{"compound": "intermetallic Ta3W4Mo2", "space_group": "P-3m1", "method": "MS-B86bl", "DOS within ~0.4 eV of EF [states/eV per atom]": 0.499}
{"compound": "Ba4Ir2O9", "space_group": "P-3m1", "system": "Br substituting for O (5-fold site), 1 in 18", "method": "DFT-HSE06", "DOS within ~0.4 eV of EF [states/eV per atom]": 0.066, "spin polarization near EF [%]": -81.77, "net magnetic moment of the simulation cell (spin only) [Bohr magnetons]": 7, "maximum site-projected spin moment [Bohr magnetons]": 0.993}
{"compound": "TaNb4VN6 (tantalum niobium vanadium nitride)", "space_group": "R3", "system": "neutral vanadium on the Ta site, 48 atoms per supercell", "method": "r2SCAN+SOC", "DOS within ~0.4 eV of EF [states/eV per atom]": 0.226}
{"compound": "D019 Mn3Ga", "method": "DFT-HSE06", "remark": "not the ground state", "DOS within ~0.4 eV of EF [states/eV per atom]": 0.460, "spin polarization near EF [%]": -47.12, "maximum site-projected spin moment [Bohr magnetons]": 4.361, "experimental value": "ordered moment 2.4 μB (D0_19, for Mn)"}
{"compound": "intermetallic TiTaCo3Cu", "space_group": "R3m", "method": "HSE12", "DOS within ~0.4 eV of EF [states/eV per atom]": 0.492}
{"compound": "CuAl2O4 (copper aluminum oxide)", "space_group": "I41/amd", "method": "PBEsol+SOC", "DOS within ~0.4 eV of EF [states/eV per atom]": 0.490, "maximum site-projected spin moment [Bohr magnetons]": 0.630, "maximum on-site orbital magnetic moment (absolute value) [Bohr magnetons]": 0.137}
{"compound": "Ti3Si", "space_group": "Cmcm", "system": "Bi substituting for Si, 1 in 8", "method": "DFT-HSE06", "remark": "doubtful: the cells may differ in a second way, such as a distortion that only some of them made, so their differences needn't come from the stated change", "DOS within ~0.4 eV of EF [states/eV per atom]": 0.527}
{"compound": "CaNi4O8 (calcium nickel oxide)", "space_group": "R-3m", "system": "S incorporated on the Ni sublattice (site 1 of 2), site fraction 1/8", "method": "DFT-HSE06", "remark": "doubtful: the run may have ended in a false, metastable or unconverged electronic or spin state", "DOS within ~0.4 eV of EF [states/eV per atom]": 0.168, "spin polarization near EF [%]": 22.32}
{"compound": "intermetallic Nb6RhAu", "space_group": "Pm-3", "system": "neutral Nb on the Rh site, 32 atoms per supercell", "method": "DFT-HSE06", "DOS within ~0.4 eV of EF [states/eV per atom]": 0.666}
{"compound": "Ti2TaMoS8 (titanium tantalum molybdenum sulfide)", "space_group": "Imm2", "system": "neutral Ta on the Ti site, 24 atoms per supercell", "method": "r2SCAN+D3(BJ)-ATM", "DOS within ~0.4 eV of EF [states/eV per atom]": 0.485}
{"compound": "intermetallic PtPd12Bi3", "space_group": "P4/mmm", "system": "neutral Pd vacancy defect (site 1 of 5), 32 atoms per supercell", "method": "DFT-PBEsol", "DOS within ~0.4 eV of EF [states/eV per atom]": 0.768}
{"compound": "Pt5CdSi (platinum cadmium silicide)", "space_group": "P4/mmm", "method": "r2SCAN+rVV10+SOC", "DOS within ~0.4 eV of EF [states/eV per atom]": 0.590}
{"compound": "intermetallic VFe2Sn2Pb", "space_group": "Cmmm", "method": "DFT-r2SCAN", "DOS within ~0.4 eV of EF [states/eV per atom]": 0.576, "spin polarization near EF [%]": 0.23, "maximum site-projected spin moment [Bohr magnetons]": 2.630, "energy of mixing ΔE_mix (reference states: VFe2Sn3 and VFe2Pb3, both in space group Cmmm) [meV/atom]": -11.65}
{"compound": "ZrNbMoN3 (zirconium niobium molybdenum nitride)", "space_group": "P-3m1", "system": "Sn incorporated on the Mo sublattice, site fraction 1/8", "method": "DFT-HSE06", "DOS within ~0.4 eV of EF [states/eV per atom]": 0.287}
{"compound": "intermetallic RuNi2Pt2Pd", "space_group": "I-4m2", "method": "DFT-PBEsol", "DOS within ~0.4 eV of EF [states/eV per atom]": 1.480, "spin polarization near EF [%]": -5.11, "G_VRH [GPa]": 100.9, "E_Hill [GPa]": 268.1, "frequency of the highest optical mode at Γ in the computed cell [cm^-1]": 245.2, "maximum site-projected spin moment [Bohr magnetons]": 0.248}
{"compound": "PdAl", "space_group": "P213", "method": "TM", "remark": "doubtful", "DOS within ~0.4 eV of EF [states/eV per atom]": 0.231}
{"compound": "intermetallic Sc2ZrGa2", "space_group": "P4/mbm", "system": "Si incorporated on the Ga sublattice, site fraction 1/12", "method": "DFT-PBEsol", "DOS within ~0.4 eV of EF [states/eV per atom]": 1.076}
{"compound": "ZrCrGe (zirconium chromium germanide)", "space_group": "P31m", "method": "DFT-r2SCAN", "DOS within ~0.4 eV of EF [states/eV per atom]": 0.543, "spin polarization near EF [%]": -15.91, "maximum site-projected spin moment [Bohr magnetons]": 2.671}
{"compound": "rhombohedral BaBiO3", "space_group": "R-3", "method": "DFT-PBEsol", "DOS within ~0.4 eV of EF [states/eV per atom]": 0.077}
{"compound": "Sc5Si3 (scandium silicide)", "space_group": "P63/mcm", "system": "neutral Sc vacancy defect (15-fold site), 32 atoms per supercell", "method": "DFT-r2SCAN", "DOS within ~0.4 eV of EF [states/eV per atom]": 0.653}
{"compound": "intermetallic Mg5PtZn4", "space_group": "P4/mmm", "method": "MVS", "remark": "doubtful", "DOS within ~0.4 eV of EF [states/eV per atom]": 0.240}
{"compound": "Y6As2Sb3Bi", "space_group": "P-1", "system": "neutral Y vacancy defect (next to 2 As, 1 Bi and 3 Sb), 36 atoms per supercell", "method": "OFR2", "DOS within ~0.4 eV of EF [states/eV per atom]": 0.291}
{"compound": "intermetallic HfRhSn", "space_group": "P-62c", "system": "neutral Sn on the Rh site (10-fold site), 36 atoms per supercell", "method": "DFT-r2SCAN", "DOS within ~0.4 eV of EF [states/eV per atom]": 0.361}
{"compound": "RhSb3Se8", "space_group": "R-3m", "method": "rev-vdW-DF2", "DOS within ~0.4 eV of EF [states/eV per atom]": 0.411}
{"compound": "WTi2C2Si", "space_group": "P63/mmc", "system": "Sn substituting for Si, 1 in 8", "method": "OFR2", "DOS within ~0.4 eV of EF [states/eV per atom]": 0.477}
{"compound": "VSn3S6Se2", "space_group": "P2/m", "method": "DFT-r2SCAN", "DOS within ~0.4 eV of EF [states/eV per atom]": 0.263, "spin polarization near EF [%]": 62.81, "maximum site-projected spin moment [Bohr magnetons]": 1.240}
{"compound": "Ca2CoPt3Si4", "space_group": "P-4m2", "method": "DFT-HSE06", "remark": "doubtful: the cells may be in different spin or electronic states, so their differences needn't come from the stated change", "DOS within ~0.4 eV of EF [states/eV per atom]": 0.332, "spin polarization near EF [%]": 1.47, "maximum site-projected spin moment [Bohr magnetons]": 1.329}
{"compound": "intermetallic Ta2VRu5", "space_group": "Pbam", "method": "DFT (LDA)", "DOS within ~0.4 eV of EF [states/eV per atom]": 0.584}
{"compound": "Mg3Y3RhAgZn", "space_group": "P-6", "method": "DFT (LDA)", "DOS within ~0.4 eV of EF [states/eV per atom]": 0.740}
{"compound": "intermetallic ZrRhPdAu", "space_group": "Pmmm", "system": "Ag incorporated on the Pd sublattice, site fraction 1/8", "method": "DFT-HSE06", "DOS within ~0.4 eV of EF [states/eV per atom]": 0.378}
{"compound": "intermetallic GaAg3", "space_group": "Pm-3m", "method": "DFT-PBEsol", "DOS within ~0.4 eV of EF [states/eV per atom]": 0.328}
{"compound": "CuMn2Se4 (copper manganese selenide)", "space_group": "Fd-3m", "system": "neutral Mn on the Cu site, 28 atoms per supercell", "method": "r2SCAN+rVV10", "DOS within ~0.4 eV of EF [states/eV per atom]": 0.369, "spin polarization near EF [%]": 95.49, "net magnetic moment of the simulation cell (spin only) [Bohr magnetons]": 34, "maximum site-projected spin moment [Bohr magnetons]": 4.227}